DFT results

manganese molybdenum oxide Mn$_{2}$MoO$_{6}$ (P-1, No. 2) by r²SCAN+U -> largest atomic moment 3.29 μB, magnetisation 0.00 T, lead of parallel spins over the best other order -24 meV per magnetic atom
NaCu(SO$_{4}$)F (C2/c, No. 15) by r2SCAN -> largest atomic moment 0.72 μB, magnetisation 0.00 T, lead of parallel spins over the best other order -25 meV per magnetic atom